bare Cu(100), ordered monolayer of the thiol C11H24S (R-SH → RS* + ½ H2, R = undecyl) / optB88-vdW on rev-vdW-DF2 geometries (remark: not checked against measurements; without the metal adatoms that real thiolates bind; a small difference, which magnifies errors) / differential reaction energy per molecule from 3.94 to 4.51 molecules/nm² (negative = favorable): -2.2 eV / differential reaction energy per molecule from 4.51 to 5.26 molecules/nm² (negative = favorable): -3.0 eV